Computed values

Formula; Space group; Method; net spin moment [μB/atom]
Ta2CrMn2V; No. 12; BLYP; 0.3
Heusler VNi2Sn; Fm-3m; LDA (VWN); 0.1
MnCoPtNi; No. 47; optB86b-vdW; 1.1
ZnCuP2O7; P1; HSE06 hybrid DFT; 0.1